Calculated properties

A15 Mo3Si, +3% biaxial (001) strain at constant perpendicular cell length
functional: rMS-RPBEl
remark: doubtful
density of states within about 0.2 eV of the Fermi level: 0.519 states/eV per atom

Hf3Zr3PtCu (space group R3, No. 146)
functional: DFT-r2SCAN
density of states within about 0.2 eV of the Fermi level: 1.073 states/eV per atom